{"formula": "Na2Lu2B2TeO10", "sg": "P21/c", "xc": "DFT-r2SCAN", "shear modulus [GPa]": 52.1, "Young's modulus [GPa]": 136, "Poisson ratio": 0.30, "density [g/cm³]": 5.91, "hydrostatic bulk modulus [GPa]": 114, "universal anisotropy index": 0.51}
{"formula": "YFe2GaC", "sg": "Cmcm, orthorhombic", "xc": "DFT-r2SCAN", "shear modulus [GPa]": 56.6, "Young's modulus [GPa]": 148, "Poisson ratio": 0.31, "density [g/cm³]": 6.56, "hydrostatic bulk modulus [GPa]": 126, "universal anisotropy index": 1.5}